According to HSE06 on r2SCAN geometries, an H atom (neighbours In at 1.77 Å (which has 3 O), Ga at 1.94 Å (4 O); nearest O at 2.30 and 2.65 Å) at an O vacancy holding one H (charge 0; as H on metal; the missing O was bonded to 3 In; nearest metals In at 2.1 Å, In at 2.1 Å, In at 2.2 Å, Zn at 2.9 Å and Ga at 3.5 Å) in amorphous InGaZnO₄ generated with a cooling rate of 3 K/ps (remark: not checked against measurements; a learned potential made the glass; it may ionize in a larger cell; this form is never the stable one in HSE06) has a ¹H Fermi contact hyperfine coupling of 101 MHz, an A_min(¹H) (hyperfine principal value of smallest magnitude) of 98.0 MHz, an A_mid(¹H) (hyperfine principal value of intermediate magnitude) of 100 MHz and a strongest principal hyperfine coupling to the hydrogen-1 nucleus of 104 MHz.
According to LAK on r2SCAN geometries, an H atom (nearest O at 1.005 and 2.96 Å; its O has Ga at 1.89 Å (which has 4 O), Ga at 2.05 Å (5 O)) at interstitial H (charge 0; as a hydroxyl; nearest metals Ga at 2.1 Å, Ga at 2.4 Å, Ga at 2.6 Å, Ga at 2.9 Å and Ga at 3.4 Å) in glassy Ga₂O₃ (remark: not checked against measurements; a learned potential made the glass; this form is never the stable one in HSE06) has a ¹H Fermi contact hyperfine coupling of -12.8 MHz, an A_min(¹H) (hyperfine principal value of smallest magnitude) of -44.1 MHz, an A_mid(¹H) (hyperfine principal value of intermediate magnitude) of -44.8 MHz and a strongest principal hyperfine coupling to the hydrogen-1 nucleus of 50.6 MHz.